[TASK on r²SCAN geometries] bulk GaSb (F-43m) in which 3.12% of the gallium sites are occupied by cadmium (impurity density 5.5×10²⁰ cm⁻³), periodically repeated neutral impurity, at the pure host's r2SCAN+rVV10 lattice constants, SOC not included (remark: the same calculation in HSE06 missed its lab check): rise of the absorption edge (undoped host with as many holes in rigid bands) = 0.504 eV, optical effective mass (undoped host with as many holes in rigid bands) = 0.306 m_e, unscreened plasma energy (undoped host with as many holes in rigid bands) = 1.57 eV
[r2SCAN] GaAlAs2 (P-4m2) with Si on 1.56% of the As sites (3.4×10²⁰ cm⁻³), ordered alloy, periodic array of neutral dopants, at the undoped r2SCAN lattice, no spin-orbit coupling (remark: the same calculation in HSE06 missed its lab check): rise of the absorption edge = 0.116 eV, optical effective mass of the holes = 0.495 m_e, unscreened plasma energy = 0.976 eV